DFT results

bare Ru(0001), C atom (bonded to 2 H and 2 C; one of 2 alike) of intact adsorbed BuSH, coverage 0.99 per nm² | r2SCAN ΔSCF on r2SCAN+rVV10 geometries (remark: not checked against measurements; at best metastable, as a reacted form is lower) | initial-state part of the C 1s shift (relative to C bonded to 2 H and 2 C in gaseous BuSH, 1.52 and 1.53 Å from its heavy neighbours, after adding the adsorbate-free surface's work function): 0.97 eV
cation-codoped polar orthorhombic ZrO2 containing Sc (6.25% of cation sites) and Nb (6.25% of cation sites), unstressed, disorder represented by a single Zr28Sc2Nb2O64 quasirandom cell | DFT (LDA) (remark: not checked against measurements) | calculated E_g (counting any defect levels): 3.2 eV
low-density a-InGaZnO4 (ρ = 4.75 g/cm³), O atom (bonded to 1 In, 1 Ga and 1 Zn at 1.84 to 2.14 Å), undefected host, quenched structure no. 8 | HSE06 on r2SCAN geometries (remark: such values missed their lab check; a learned potential made the glass) | C_Q(¹⁷O): 6.02 MHz
the gas-phase ion-pair formation e⁻ + ZnMe(NHtBu) → Zn(NHtBu)⁺ + CH3⁻ + e⁻ | ωB97M-V//ωB97X-D3(BJ) (remark: not checked against measurements) | thermochemical threshold at 0 K: 10.63 eV
aqueous [WOF4(H2O)], octahedral, singlet | ωB97M-V/SMD//B3LYP-D4 with 12 explicit outer waters | total IAO charge on the outer water molecules: 0.17 e
amorphous Ta75Si25 with one Ta atom replaced by Cu, average over sites | PBEsol on r2SCAN geometries (remark: not checked against measurements; a learned potential made the glass; sites were chosen for an easy hop of the host's atom) | energy gained on bringing a Ta vacancy from far away to a neighbouring site: 0.05 eV | E_m into a neighbouring V_Ta: 0.49 eV | activation energy of the vacancy hop relative to that of Ta itself (difference in barriers minus vacancy binding): 0.04 eV
pristine RuAl(110), surface Ru atom (bonded to 6 Al and 4 Ru, and to P of the adsorbate; 0.1 Å above the adsorbate-free surface's top heavy atom) beside intact adsorbed PCl3, at a coverage of 1.00/nm² | r2SCAN on r2SCAN+rVV10 geometries (remark: at best metastable, as a reacted form is lower) | Bader effective charge of ruthenium in the ground state: -1.74 e | net Bader charge of the core-ionized ruthenium atom, core-hole charge included: -1.65 e
gaseous GaF2Br, name: bromodifluorogallium | r2SCAN-D4//ωB97X-D3(BJ) (remark: this method's mean absolute error is over its lab check's limit) | ionization energy without geometry relaxation: 11.78 eV
an extra Bi atom in amorphous TaN, relaxed from the largest voids, mean over sites | RPBE on r2SCAN geometries (remark: the same calculation in r2SCAN missed its lab check; a learned potential made the glass; other atoms move most in some hops; single hops understate the barrier to diffusion) | migration barrier of the lowest-energy single hop, relative to its starting site: 2.77 eV | solution energy at the saddle point of the lowest-barrier hop, relative to bulk Bi: 5.27 eV
the gas-phase reaction Ga(NEt2) → GaH + EtN=CHMe | transition-state theory on CCSD(T)//PBE0-D3(BJ) (remark: not checked against measurements; the saddle lies below the separated products) | log10 k∞ (s⁻¹) at 200 °C: -1.1 | log10 k∞ (s⁻¹) at 300 °C: 1.6 | log10 k∞ (s⁻¹) at 400 °C: 3.5
the aqueous cleavage of the Si-N bond of Si(CH3)3-NHSiH3 (a cluster model of SiCN) by acid hydrolysis with H3O⁺, 3 further explicit waters, etchant at 1 mol/L, associative path | PBE0-D3(BJ)/SMD//B3LYP-D4 (remark: this method missed its lab check; in ωB97M-V/SMD it lies below a neighboring minimum, so is no barrier from that side) | relative free energy of TS2 at 25 °C (Si-N cleavage, separated reactants taken as zero): 32.5 kJ/mol
amorphous Ga-Zn oxide (Ga:Zn = 1:5), Ga atom (with a share of the trapped electrons; neighbours O at 1.84, 1.89 and 1.95 Å; nearest metal Zn at 2.34 Å; 2.46 Å from the defect) at an O vacancy holding one H (charge -1; as H on metal; the missing O was bonded to 2 Ga and 1 Zn; nearest metals Ga at 1.7 Å, Zn at 1.8 Å, Ga at 2.5 Å, Zn at 3.1 Å and Zn at 3.3 Å) | HSE06 ΔSCF on r2SCAN geometries (remark: not checked against measurements; a learned potential made the glass; metals trap two of the electrons, and in HSE06 such forms are almost never as stable as charge +1; without the cell's charged background, about 0.2 eV higher per unit of positive charge) | Ga 2p BE shift vs. mean Ga BE of the defect-free film: -0.47 eV
Si (space group Fd-3m, #227), sheared along [11-2] on the (111) plane with hydrostatic pressure held at 8 GPa, remaining stresses relaxed, stress and strain referenced to the hydrostatically compressed crystal | DFT (r2SCAN) | length of the most stretched Si–Si bond at 0% shear strain: 2.301 angstrom | length of the most stretched Si–Si bond at 1.4% shear strain: 2.303 angstrom | length of the most stretched Si–Si bond at 3.5% shear strain: 2.307 angstrom | length of the most stretched Si–Si bond at 7% shear strain: 2.314 angstrom | length of the most stretched Si–Si bond at 10.5% shear strain: 2.319 angstrom | length of the most stretched Si–Si bond at 14% shear strain: 2.323 angstrom
amorphous In-Ga oxide (In:Ga = 1:1), O atom (bonded to 3 In and 1 Ga at 1.87 to 2.26 Å), defect-free, quenched sample 3 | r2SCAN with semicore states (remark: such values missed their lab check; a learned potential made the glass) | C_Q(¹⁷O): -2.27 MHz
clean Cu(111), MoF6 adsorbed, cell footprint 0.88 nm² | transition-state theory on rev-vdW-DF2//r2SCAN+rVV10 (remark: this method missed its lab check on desorption) | Arrhenius activation energy E_a,des for desorption of the intact molecule, T = 250 °C: 0.73 eV | log10 of the first-order rate constant for molecular desorption in s⁻¹ at 150 °C: 6.7 | log10 of the first-order rate constant for molecular desorption in s⁻¹ at 250 °C: 8.4 | log10 of the first-order rate constant for molecular desorption in s⁻¹ at 350 °C: 9.5 | log10 of the first-order rate constant for molecular desorption in s⁻¹ at 450 °C: 10.3
wurtzite AlN alloyed with Lu at 33.3% of the cation sites, fully relaxed, single Al32Lu16N48 SQS, single domain | r2SCAN+rVV10 (remark: not checked against measurements) | second-order elastic constant C11: 284 GPa | second-order elastic constant C12: 139 GPa | second-order elastic constant C13: 128 GPa | second-order elastic constant C33: 228 GPa | second-order elastic constant C44: 89 GPa
zinc-blende GeSi (space group F-43m, #216), La(Ge) | hybrid DFT (HSE06) | minimum La–Si interatomic distance in charge state +1: 2.78 angstrom | Δr(La) from the lattice site, q = +1: 1.23 angstrom | minimum La–Si interatomic distance in charge state 0: 2.79 angstrom | Δr(La) from the lattice site, q = 0: 1.20 angstrom | minimum La–Si interatomic distance in charge state -1: 2.79 angstrom | Δr(La) from the lattice site, q = -1: 1.18 angstrom
a-HfO2 slab with 6.7 surface OH per nm², reaction OH* + MeSH → SMe* + H2O (MeSH = methanethiol), cell footprint 1.19 nm² | ωB97M-V//r2SCAN+rVV10 (remark: r2SCAN+rVV10 missed its lab check on barriers; an unconfirmed saddle; one patch of a glass that a learned potential made; the saddle may be that of another motion) | ΔE‡ (from the adsorbed state): 0.56 eV | apparent barrier (transition state vs. separated reactants): -0.32 eV
an isolated pair of neutral Na and Co atoms, lowest electronic state found, relative to the separate atoms | scalar-relativistic MP2 (remark: not checked against measurements) | pair interaction energy at an interatomic distance of 1.8 Å: 0.986 eV | pair interaction energy at an interatomic distance of 2 Å: -0.132 eV | pair interaction energy at an interatomic distance of 2.2 Å: -0.701 eV
hexagonal La2O3 (space group P-3m1), Zn on La's site, net spin 1 μB at charge -2 and 0 μB at charge -3 | DD-r2SCAN (remark: one charge is never the lowest (negative U); the host also self-traps holes; such values missed their lab check) | emission bandwidth at 0 K for hole capture by a center of charge -3: 0.46 eV
Ba2ZrO4 (Ruddlesden-Popper), epitaxial (001) film, +2% in-plane biaxial strain, P42/ncm symmetry | HSE06 on r2SCAN+rVV10 geometries (remark: not checked against measurements) | calculated E_g: 4.5 eV
gas-phase dissociative electron attachment e⁻ + Hdmae → dmae + H⁻, parent molecule: 2-dimethylaminoethanol, dmae: 2-dimethylaminoethoxyl radical | PBE0-D3(BJ)//ωB97X-D3(BJ) (remark: not checked against measurements) | thermochemical threshold at 0 K: 3.59 eV
dipolar dissociation (DD) channel e⁻ + In(OAc)3 → [OAc]⁻ + [In(OAc)2]⁺ + e⁻ (gas phase) | ωB97M-V//ωB97X-D3(BJ) (remark: not checked against measurements) | thermochemical threshold at 0 K: 7.88 eV
an interstitial N2 molecule in amorphous In-Ga-Zn oxide (In:Ga:Zn = 3:1:1), at a site beside a void where it rests at charge 0 as an N2 molecule, with N bonded to In at 2.62 Å, and N bonded to no metal, Fermi level at the conduction band minimum, against N2 gas | DD-PBE0 (remark: a learned potential made the glass; not checked against measurements; without dispersion; one site in one model) | formation energy of the defect in the 0 charge state: 1.43 eV
atomic H adsorbed on Mo(110) precovered with 7.1 F per nm², 1.12 nm² cell | rev-vdW-DF2 | d_min(H–Mo), adsorbate H to surface Mo: 1.84 angstrom
amorphous In-Ga-Zn-O (In:Ga:Zn = 1:2:1), O atom (bonded to 2 In, 1 Ga and 1 Zn; 2.82 Å from the defect) at an O vacancy holding one H (charge +1; as H on metal; the missing O was bonded to 1 In, 2 Ga and 1 Zn; nearest metals Ga at 1.8 Å, In at 2.0 Å, Ga at 2.5 Å, Zn at 2.6 Å and Ga at 3.7 Å) | DFT (r2SCAN) (remark: such values missed their lab check; a learned potential made the glass; the sign means little, as η is near 1) | C_Q(¹⁷O): 3.68 MHz | electric-field-gradient (EFG) asymmetry η: 0.93
amorphous In-Zn oxide (In:Zn = 1:1), O atom (bonded to 1 In and 2 Zn; to 1 In and 3 Zn without the defect; 3.70 Å from the defect) at interstitial H (charge -1; as a hydroxyl; nearest metals Zn at 2.7 Å, In at 2.7 Å, In at 2.8 Å, Zn at 2.8 Å and In at 3.0 Å) | DFT (r2SCAN) (remark: not checked against measurements; a learned potential made the glass; it may ionize in a larger cell; metals trap two of the electrons, and in HSE06 such forms are almost never as stable as charge +1; includes a lasting rearrangement of the glass; without the cell's charged background, about 0.2 eV higher per unit of positive charge; with the core hole its sign may differ) | initial-state chemical shift of the O 1s binding energy from its mean in the defect-free film: 0.12 eV | initial-state contribution to the O 1s binding energy shift, referenced to the same atom with no defect present: 0.27 eV
antiparallel SnS2 homobilayer switching from AbC AcB to AbC BaC stacking by interlayer sliding, 2 GPa pressure applied perpendicular to the layers, first letter is the lowest site, anion sites in capitals | optB86b-vdW (remark: the same calculation in r2SCAN+rVV10 missed its lab check; sensitive to the choice of valence shells) | FK-model width of a shear domain boundary: 2.43 nm
Si-terminated fluorite NiSi2(111) with one adsorbed Si atom per cell, cleaved so that the top layer lies 0.78 Å above the next layer, (Ni), surface cell of 151 Å² | DFT (r2SCAN) | avg. Ni-Si bond length, deposit–substrate: 2.45 angstrom | average length of the Si–Si bonds joining the added atoms to the substrate: 2.48 angstrom
dissociative electron attachment to gas-phase TiH2Cl2 yielding H⁻ and TiHCl2 | CCSD(T)//ωB97X-D3(BJ) (remark: not checked against measurements; some of this molecule's thresholds have a large triples correction) | thermochemical threshold at 0 K: 1.60 eV
single Ta atom on freestanding 1H-MoS2 monolayer with one S vacancy in the top S layer, saddle-point geometry for through-sheet diffusion | r2SCAN+rVV10 | h above the central plane of the sheet: -1.43 angstrom | atoms-in-molecules (AIM) charge on Ta: 1.38 e | Ta magnetic moment (Hirshfeld): 0.04 μ_B | total magnetic moment: 1 μ_B | shortest Ta-S distance: 2.29 angstrom | shortest Ta-Mo distance: 2.49 angstrom
F2 adsorbed on bare θ-TaN(0001), ending in Ta, coverage 1.12 per nm², reacted: split into 2 × F (on Ta), 1 F-F bond opened | r2SCAN+rVV10 (remark: the surface is metastable, as it has a lower form) | adsorbate Bader charge (all original atoms): -1.53 e | Φ(with adsorbate) − Φ(without adsorbate): -0.23 eV